Simulation summary

- ordered Ge₀.₅Sn₀.₅S₂, 2D slab: PBE+D3(BJ) CBM depth below vacuum 5.8 eV
- Ti3Mo3C2N4 [P-3m1]: DFT-LDA near-Fermi-level density of states (DOS, window half-width ≈ 0.4 eV) 0.462 states/eV per atom